Computed values

DFT (r2SCAN) gives interstitial Cu in yttrium hafnium nitride (YHf$_3$N$_4$) in P6$_3$/mmc, hexagonal a Cu-induced change in net cell magnetic moment (one atom added) of 0.00 Bohr magnetons.
DFT (r2SCAN) gives interstitial Cu in gallium aluminum oxide (GaAl$_3$O$_6$) in R$\bar{3}$, rhombohedral a Cu-induced change in net cell magnetic moment (one atom added) of 0.00 Bohr magnetons.
DFT (r2SCAN) predicts that interstitial Cu in Hf8C4N in R-3m has a Cu-induced change in net cell magnetic moment (one atom added) of 0.00 Bohr magnetons.
DFT (r2SCAN) gives interstitial Cu in CoB in Pnma a Cu-induced change in net cell magnetic moment (one atom added) of 0.36 Bohr magnetons.
DFT (r2SCAN) gives interstitial Cu in CaF2-type CoSi$_2$ a Cu-induced change in net cell magnetic moment (one atom added) of 0.00 Bohr magnetons.